Simulation summary

Formula	Space group	Functional	Result
tetragonal ordered Hf$_{0.8}$Zr$_{0.2}$C	No. 139	DFT (PBEsol)	elastic constant C33 532.0 GPa; elastic constant C44 170.8 GPa; Poisson's ratio (Hill average) 0.198; longitudinal speed of sound in a polycrystal 6.516 km/s; transverse speed of sound in a polycrystal 3.998 km/s; elastic Debye temperature 568.8 K
AuCu I	-	DFT (PBEsol)	elastic constant C33 181.6 GPa; elastic constant C44 74.58 GPa; Poisson's ratio (Hill average) 0.396; longitudinal speed of sound in a polycrystal 3.836 km/s; transverse speed of sound in a polycrystal 1.593 km/s; elastic Debye temperature 221.6 K
tetragonal CdSn$_{3}$Se$_{4}$	No. 123	DFT (PBEsol)	elastic constant C33 139.5 GPa; elastic constant C44 15.13 GPa; Poisson's ratio (Hill average) 0.294; longitudinal speed of sound in a polycrystal 3.833 km/s; transverse speed of sound in a polycrystal 2.071 km/s; elastic Debye temperature 234.2 K
rhombohedral Ga$_{3}$Al$_{2}$PSb$_{4}$	No. 160	DFT (PBEsol)	elastic constant C33 114.4 GPa; elastic constant C44 27.91 GPa; Poisson's ratio (Hill average) 0.267; Vickers hardness (empirical estimate) 4.665 GPa; longitudinal speed of sound in a polycrystal 4.506 km/s; transverse speed of sound in a polycrystal 2.540 km/s
tetragonal ZrTiAg	No. 129	DFT (PBEsol)	elastic constant C33 190.9 GPa; elastic constant C44 55.82 GPa; Poisson's ratio (Hill average) 0.338; longitudinal speed of sound in a polycrystal 4.891 km/s; transverse speed of sound in a polycrystal 2.422 km/s; elastic Debye temperature 306.2 K
Pt3B2	R-3c	DFT (PBEsol)	elastic constant C33 278.8 GPa; elastic constant C44 138.4 GPa; Poisson's ratio (Hill average) 0.348; longitudinal speed of sound in a polycrystal 4.818 km/s; transverse speed of sound in a polycrystal 2.326 km/s; elastic Debye temperature 339.2 K
tetragonal Ba$_{2}$IrPtGe	No. 129	HSE06 hybrid DFT	elastic constant C33 62.14 GPa; elastic constant C44 9.75 GPa; Poisson's ratio (Hill average) 0.313
rhombohedral Ta$_{2}$Mo$_{3}$	No. 166	DFT (PBEsol)	elastic constant C33 346.5 GPa; elastic constant C44 120.9 GPa; Poisson's ratio (Hill average) 0.319; longitudinal speed of sound in a polycrystal 5.418 km/s; transverse speed of sound in a polycrystal 2.794 km/s; elastic Debye temperature 368.4 K